DFT results

| crystal | space group | method | remark | ω_max(Γ) [1/cm] |
|---|---|---|---|---|
| tetragonal GaSn | I-4m2 | PET-MAD-S 1.6 (machine-learned potential) | without LO-TO splitting | 152 |